Computed values

With SOGGA, we obtain for Ba2Ca8ZnCd (I4/mmm, no. 139) an enthalpy of formation of -0.05 eV atom⁻¹. Calculations on Zn3Cd2HgTe6 (P3m1, no. 156) with HSE06 yield an enthalpy of formation of -0.54 eV atom⁻¹. Calculations on CsCdP (P-6m2, no. 187) with rSCAN yield an enthalpy of formation of -0.43 eV atom⁻¹. Calculations on Ca3PCl3 perovskite with RPA@r2SCAN yield an enthalpy of formation of -2.28 eV atom⁻¹. Calculations on TlSiTe3 (C2/m, no. 12) with rVV10 yield an enthalpy of formation of -0.03 eV atom⁻¹. With RPA@r2SCAN, we obtain for CCl4 (I-42m, no. 121) an enthalpy of formation of -0.24 eV atom⁻¹. Calculations on MgBe3S2Te2 (Amm2) with PET-OMAD-S (machine-learned potential) yield an enthalpy of formation of -0.69 eV atom⁻¹. With LAK, we obtain for Pt3Si2 (Cmcm, no. 63) (remark: doubtful: it includes the strain energy of another functional's geometry) an enthalpy of formation of -0.59 eV atom⁻¹.